Crystal  Case  Functional  Remark  Result
amorphous 2:1:2 indium-gallium-zinc oxide  H atom (neighbours Zn at 1.86 Å (which has 3 O), In at 1.93 Å (5 O), In at 2.23 Å (5 O); nearest O at 2.35 and 2.56 Å) at an O vacancy holding one H (charge 0; as H on metal; the missing O was bonded to 2 In and 2 Zn; nearest metals Zn at 1.9 Å, In at 2.1 Å, In at 2.3 Å, Zn at 2.4 Å and Ga at 2.7 Å)  r²SCAN  a learned potential made the glass; it may ionize in a larger cell; this form is never the stable one in HSE06  s-projected atomic spin population (PAW sphere) -0.001 electrons
InGaZnO₄ with an amorphous structure  In atom (neighbours O at 2.07, 2.12, 2.19, 2.23 and 2.35 Å; H at 1.91 Å; nearest metal Zn at 2.96 Å; 1.91 Å from the defect) at interstitial H (charge 0; as H on metal; nearest metals Zn at 1.7 Å, In at 1.9 Å, Ga at 2.8 Å, Zn at 2.8 Å and In at 2.9 Å)  HSE06 on r2SCAN geometries  a learned potential made the glass; the structure isn't a minimum in HSE06; this form is never the stable one in HSE06  s-projected atomic spin population (PAW sphere) -0.004 electrons; on-site p spin magnetisation within the PAW radius 0.005 electrons; d-projected spin population within the atomic PAW sphere 0.026 electrons
amorphous 10:1:1 indium-gallium-zinc oxide  In atom (neighbours O at 2.04, 2.05 and 2.09 Å; nearest metal Ga at 3.31 Å; 1.66 Å from the defect) with the most spin in its sphere at an O vacancy (charge +1; the missing O was bonded to 3 In; nearest metals In at 1.7 Å, In at 2.2 Å, In at 2.3 Å, In at 3.2 Å and In at 3.6 Å)  r²SCAN  a learned potential made the glass; this form is never the stable one in HSE06  s-projected atomic spin population (PAW sphere) 0.110 electrons; on-site p spin magnetisation within the PAW radius 0.097 electrons; d-projected spin population within the atomic PAW sphere 0.002 electrons
amorphous 1:1:4 indium-gallium-zinc oxide  O atom (neighbours Zn at 1.97 Å (which has 5 O), In at 2.09 Å (5 O), Zn at 2.10 Å (5 O), In at 2.22 Å (5 O); 2.57 Å from the defect) at interstitial H (charge 0; as H on metal; nearest metals Zn at 1.7 Å, In at 2.0 Å, Zn at 2.7 Å, In at 2.8 Å and Zn at 3.2 Å)  HSE06 on r2SCAN geometries  a learned potential made the glass; the structure isn't a minimum in HSE06; this form is never the stable one in HSE06  s-projected atomic spin population (PAW sphere) 0.002 electrons; on-site p spin magnetisation within the PAW radius 0.105 electrons
amorphous In-Zn-O with In:Zn = 1:3  In atom (neighbours O at 2.16, 2.18, 2.19, 2.20, 2.24 and 2.45 Å; nearest metal Zn at 2.96 Å; 4.02 Å from the defect) at an O vacancy (charge +1; the missing O was bonded to 1 In and 3 Zn; nearest metals Zn at 1.6 Å, In at 2.1 Å, Zn at 2.1 Å, Zn at 2.5 Å and Zn at 3.1 Å)  r²SCAN  a learned potential made the glass; it may ionize in a larger cell; this form is never the stable one in HSE06  s-projected atomic spin population (PAW sphere) 0.004 electrons; on-site p spin magnetisation within the PAW radius 0.000 electrons; d-projected spin population within the atomic PAW sphere 0.000 electrons
amorphous 1:1:2 indium-gallium-zinc oxide  O atom (neighbours Zn at 1.99 Å (which has 5 O), In at 2.15 Å (6 O), In at 2.16 Å (5 O); 3.19 Å from the defect) at an O vacancy holding one H (charge 0; as H on metal; the missing O was bonded to 1 In, 1 Ga and 2 Zn; nearest metals In at 2.0 Å, In at 2.0 Å, Zn at 2.1 Å, Ga at 2.6 Å and Zn at 3.3 Å)  r²SCAN  a learned potential made the glass; it may ionize in a larger cell; this form is never the stable one in HSE06  s-projected atomic spin population (PAW sphere) 0.005 electrons; on-site p spin magnetisation within the PAW radius 0.035 electrons
amorphous 2:3:1 indium-gallium-zinc oxide  Ga atom (neighbours O at 1.83, 1.85 and 1.93 Å; nearest metal Ga at 2.89 Å; 1.81 Å from the defect) with the most spin in its sphere at an O vacancy holding one H (charge 0; as H on metal; the missing O was bonded to 1 In and 2 Ga; nearest metals Ga at 1.8 Å, Ga at 1.9 Å, In at 2.2 Å, Ga at 3.5 Å and Ga at 3.8 Å)  LAK on r2SCAN geometries  a learned potential made the glass; this form is never the stable one in HSE06  s-projected atomic spin population (PAW sphere) 0.077 electrons; on-site p spin magnetisation within the PAW radius 0.086 electrons; d-projected spin population within the atomic PAW sphere 0.008 electrons
amorphous Ga-Zn-O with Ga:Zn = 2:1  O atom (neighbours Ga at 1.88 Å (which has 3 O), Ga at 1.89 Å (4 O), Zn at 2.09 Å (4 O); 3.22 Å from the defect) at an O vacancy (charge +1; the missing O was bonded to 2 Ga and 1 Zn; nearest metals Ga at 1.9 Å, Zn at 2.3 Å, Ga at 2.4 Å, Ga at 2.9 Å and Ga at 3.3 Å)  r²SCAN  a learned potential made the glass; this form is never the stable one in HSE06  s-projected atomic spin population (PAW sphere) 0.003 electrons; on-site p spin magnetisation within the PAW radius 0.051 electrons
amorphous In-Zn-O with In:Zn = 1:2  O atom (neighbours Zn at 2.03 Å (which has 5 O), In at 2.15 Å (6 O), Zn at 2.17 Å (5 O), In at 2.20 Å (5 O); 2.46 Å from the defect) at interstitial H (charge 0; as H on metal; nearest metals Zn at 2.2 Å, In at 2.5 Å, In at 2.6 Å, In at 2.9 Å and Zn at 3.0 Å)  HSE06 on r2SCAN geometries  a learned potential made the glass; the structure isn't a minimum in HSE06; this form is never the stable one in HSE06  s-projected atomic spin population (PAW sphere) 0.002 electrons; on-site p spin magnetisation within the PAW radius 0.068 electrons
amorphous In-Ga-Zn oxide (In:Ga:Zn = 1:2:1)  Ga atom (neighbours O at 1.89, 1.90 and 1.93 Å; nearest metal Ga at 2.88 Å; 1.68 Å from the defect) with the most spin in its sphere at an O vacancy (charge +1; the missing O was bonded to 2 Ga and 1 Zn; nearest metals Ga at 1.7 Å, Zn at 2.0 Å, Ga at 2.6 Å, Zn at 3.4 Å and Ga at 3.5 Å)  HSE06 on r2SCAN geometries  a learned potential made the glass; this form is never the stable one in HSE06  s-projected atomic spin population (PAW sphere) 0.179 electrons; on-site p spin magnetisation within the PAW radius 0.134 electrons; d-projected spin population within the atomic PAW sphere 0.003 electrons
amorphous 1:4:1 indium-gallium-zinc oxide  O atom (neighbours Zn at 1.89 Å (which has 4 O), Ga at 2.03 Å (5 O), Ga at 2.29 Å (5 O); H at 0.995 Å; 1.0 Å from the defect) at interstitial H (charge 0; as a hydroxyl; nearest metals Ga at 2.1 Å, Ga at 2.4 Å, Zn at 2.4 Å, Ga at 2.6 Å and Ga at 3.3 Å)  HSE06 on r2SCAN geometries  a learned potential made the glass; it may ionize in a larger cell; this form is never the stable one in HSE06  s-projected atomic spin population (PAW sphere) 0.009 electrons; on-site p spin magnetisation within the PAW radius 0.057 electrons
amorphous Ga2O3  Ga atom (neighbours O at 1.90, 1.94, 1.95, 1.97, 1.99 and 2.21 Å; nearest metal Ga at 2.94 Å; 4.88 Å from the defect) at an O vacancy (charge +1; the missing O was bonded to 3 Ga; nearest metals Ga at 1.9 Å, Ga at 2.0 Å, Ga at 2.2 Å, Ga at 3.1 Å and Ga at 3.3 Å)  r²SCAN  a learned potential made the glass; this form is never the stable one in HSE06  s-projected atomic spin population (PAW sphere) 0.003 electrons; on-site p spin magnetisation within the PAW radius 0.002 electrons; d-projected spin population within the atomic PAW sphere 0.001 electrons
amorphous Ga-Zn oxide (Ga:Zn = 1:1)  Ga atom (neighbours O at 1.78, 1.84 and 1.87 Å; nearest metal Zn at 2.71 Å; 1.93 Å from the defect) with the most spin in its sphere at an O vacancy holding two H (charge +1; as H2; the missing O was bonded to 2 Ga and 2 Zn; nearest metals Ga at 1.9 Å, Zn at 2.4 Å, Zn at 3.0 Å, Zn at 3.0 Å and Ga at 3.1 Å)  HSE06 on r2SCAN geometries  a learned potential made the glass; this form is never the stable one in HSE06  s-projected atomic spin population (PAW sphere) 0.073 electrons; on-site p spin magnetisation within the PAW radius 0.084 electrons; d-projected spin population within the atomic PAW sphere 0.016 electrons
amorphous 1:3:2 indium-gallium-zinc oxide  O atom (neighbours Ga at 1.84 Å (which has 4 O), Ga at 1.88 Å (3 O), Zn at 2.00 Å (4 O); 2.92 Å from the defect) at an O vacancy (charge +1; the missing O was bonded to 2 Ga and 2 Zn; nearest metals Zn at 1.6 Å, Ga at 1.8 Å, Ga at 2.3 Å, Zn at 2.4 Å and Ga at 3.4 Å)  r²SCAN  a learned potential made the glass; this form is never the stable one in HSE06  s-projected atomic spin population (PAW sphere) 0.006 electrons; on-site p spin magnetisation within the PAW radius 0.052 electrons
amorphous In-Zn-O with In:Zn = 5:1  H atom (neighbours Zn at 1.72 Å (which has 3 O), In at 2.10 Å (5 O); nearest O at 2.60 and 2.63 Å; H at 1.74 Å) with the most spin in its sphere at an O vacancy holding two H (charge +1; as two H on metals; the missing O was bonded to 4 In and 1 Zn; nearest metals Zn at 1.9 Å, In at 2.4 Å, In at 2.6 Å, In at 2.8 Å and In at 2.8 Å)  r²SCAN  a learned potential made the glass; the structure isn't a minimum in HSE06; this form is never the stable one in HSE06  s-projected atomic spin population (PAW sphere) 0.157 electrons
amorphous 1:3:6 indium-gallium-zinc oxide  O atom (neighbours Ga at 1.84 Å (which has 4 O), Ga at 1.84 Å (4 O), Zn at 1.96 Å (3 O); 3.66 Å from the defect) at an O vacancy holding one H (charge 0; as H on metal; the missing O was bonded to 4 Zn; nearest metals Zn at 2.0 Å, Zn at 2.0 Å, Zn at 2.0 Å, Zn at 2.2 Å and Zn at 3.2 Å)  LAK on r2SCAN geometries  a learned potential made the glass; it may ionize in a larger cell; this form is never the stable one in HSE06  s-projected atomic spin population (PAW sphere) 0.005 electrons; on-site p spin magnetisation within the PAW radius 0.035 electrons
amorphous In-Ga-Zn oxide (In:Ga:Zn = 2:1:3)  Zn atom (neighbours O at 1.89, 1.94 and 1.96 Å; nearest metal In at 2.97 Å; 1.82 Å from the defect) at an O vacancy (charge +1; the missing O was bonded to 2 In and 2 Zn; nearest metals In at 1.8 Å, Zn at 1.8 Å, Zn at 2.4 Å, In at 2.4 Å and Zn at 3.7 Å)  LAK on r2SCAN geometries  a learned potential made the glass; it may ionize in a larger cell; this form is never the stable one in HSE06  s-projected atomic spin population (PAW sphere) 0.015 electrons; on-site p spin magnetisation within the PAW radius 0.033 electrons; d-projected spin population within the atomic PAW sphere 0.018 electrons
amorphous Ga-Zn oxide (Ga:Zn = 5:1)  Ga atom (neighbours O at 1.83, 1.85 and 1.92 Å; nearest metal Ga at 2.79 Å; 1.84 Å from the defect) with the most spin in its sphere at an O vacancy holding one H (charge 0; as H on metal; the missing O was bonded to 2 Ga and 1 Zn; nearest metals Ga at 1.6 Å, Ga at 1.8 Å, Zn at 2.2 Å, Ga at 2.9 Å and Ga at 3.1 Å)  LAK on r2SCAN geometries  a learned potential made the glass; it may ionize in a larger cell; this form is never the stable one in HSE06  s-projected atomic spin population (PAW sphere) 0.160 electrons; on-site p spin magnetisation within the PAW radius 0.118 electrons; d-projected spin population within the atomic PAW sphere 0.005 electrons
amorphous Ga-Zn-O with Ga:Zn = 1:5  O atom (neighbours Zn at 1.94 Å (which has 3 O), Zn at 1.98 Å (4 O), Zn at 2.01 Å (4 O), Zn at 2.04 Å (4 O); 2.43 Å from the defect) at an O vacancy holding two H (charge +1; as two H on metals; the missing O was bonded to 2 Ga and 1 Zn; nearest metals Ga at 1.7 Å, Zn at 1.8 Å, Ga at 2.9 Å, Zn at 3.5 Å and Zn at 3.5 Å)  HSE06 on r2SCAN geometries  a learned potential made the glass; this form is never the stable one in HSE06  s-projected atomic spin population (PAW sphere) 0.006 electrons; on-site p spin magnetisation within the PAW radius 0.107 electrons
amorphous In-Zn oxide (In:Zn = 1:5)  In atom (neighbours O at 2.13, 2.13, 2.14 and 2.24 Å; nearest metal Zn at 2.81 Å; 2.28 Å from the defect) with the most spin in its sphere at an O vacancy holding one H (charge 0; as H on metal; the missing O was bonded to 2 In and 1 Zn; nearest metals In at 2.3 Å, Zn at 2.5 Å, Zn at 2.6 Å, In at 2.7 Å and In at 2.8 Å)  LAK on r2SCAN geometries  a learned potential made the glass; the structure isn't a minimum in HSE06; this form is never the stable one in HSE06  s-projected atomic spin population (PAW sphere) 0.085 electrons; on-site p spin magnetisation within the PAW radius 0.100 electrons; d-projected spin population within the atomic PAW sphere 0.006 electrons
amorphous In-Ga oxide (In:Ga = 3:1)  In atom (neighbours O at 2.11, 2.19, 2.20, 2.22 and 2.40 Å; nearest metal In at 3.06 Å; 2.1 Å from the defect) with the most spin in its sphere at an O vacancy (charge +1; the missing O was bonded to 3 In and 1 Ga; nearest metals In at 2.1 Å, In at 2.1 Å, Ga at 2.4 Å, In at 2.6 Å and In at 3.6 Å)  HSE06 on r2SCAN geometries  a learned potential made the glass; it may ionize in a larger cell; this form is never the stable one in HSE06  s-projected atomic spin population (PAW sphere) 0.086 electrons; on-site p spin magnetisation within the PAW radius 0.051 electrons; d-projected spin population within the atomic PAW sphere 0.009 electrons
amorphous 3:1:2 indium-gallium-zinc oxide  O atom (neighbours Ga at 1.94 Å (which has 6 O), Zn at 1.99 Å (5 O), In at 2.05 Å (3 O), Zn at 2.33 Å (5 O); 3.69 Å from the defect) at an O vacancy (charge +1; the missing O was bonded to 1 In, 2 Ga and 1 Zn; nearest metals In at 1.8 Å, Ga at 2.1 Å, Zn at 2.1 Å, Ga at 2.2 Å and In at 3.8 Å)  HSE06 on r2SCAN geometries  a learned potential made the glass; it may ionize in a larger cell; this form is never the stable one in HSE06  s-projected atomic spin population (PAW sphere) 0.004 electrons; on-site p spin magnetisation within the PAW radius 0.036 electrons
amorphous In-Ga oxide (In:Ga = 1:5)  In atom (neighbours O at 2.05, 2.14, 2.14, 2.15, 2.44 and 2.54 Å; nearest metal Ga at 2.94 Å; 4.66 Å from the defect) at an O vacancy (charge +1; the missing O was bonded to 3 Ga; nearest metals Ga at 1.8 Å, Ga at 2.2 Å, Ga at 2.2 Å, Ga at 2.7 Å and Ga at 3.4 Å)  LAK on r2SCAN geometries  a learned potential made the glass; this form is never the stable one in HSE06  s-projected atomic spin population (PAW sphere) 0.004 electrons; on-site p spin magnetisation within the PAW radius 0.003 electrons; d-projected spin population within the atomic PAW sphere 0.002 electrons
amorphous Ga-Zn-O with Ga:Zn = 1:2  O atom (neighbours Zn at 1.94 Å (which has 4 O), Zn at 1.99 Å (4 O), Zn at 2.02 Å (4 O), Zn at 2.06 Å (5 O); 2.35 Å from the defect) at interstitial H (charge 0; as H on metal; nearest metals Zn at 1.7 Å, Zn at 1.8 Å, Zn at 1.9 Å, Zn at 2.8 Å and Zn at 3.5 Å)  HSE06 on r2SCAN geometries  a learned potential made the glass; the structure isn't a minimum in HSE06; this form is never the stable one in HSE06  s-projected atomic spin population (PAW sphere) 0.007 electrons; on-site p spin magnetisation within the PAW radius 0.135 electrons